{"formula": "2H-WSe2", "sg": "P63/mmc", "case": "interstitial Mo", "xc": "r²SCAN+rVV10", "remark": "the spin is unsure; a lower state may be missing; this charge state isn't settled", "Mo local moment for q = +3 (PAW sphere) [μB]": 2.43, "Mo local moment for q = +2 (PAW sphere) [μB]": 2.98, "Mo local moment for q = 0 (PAW sphere) [μB]": 2.28, "Mo local moment for q = -1 (PAW sphere) [μB]": 1.93}